Simulation summary

r²SCAN+rVV10 run on amorphous WO3, reaction W-O + HCl → W-Cl + H-O of one molecule with one W-O bond, at one 1.81 Å bond picked as typical, with the attacked W bonded to 4 O, and the leaving O to 2 W at an angle of 124° to the bond, with the molecule beside it, before it reacts (remark: a learned potential made the glass; its cells are open ones, with large voids) finished: partial charge of the attacked tungsten from Bader analysis = 2.90 e, net atomic charge of the leaving O from Bader analysis = -1.08 e, net Bader charge on the reacting molecule's Cl = -0.37 e, transferred-H Bader charge = 0.37 e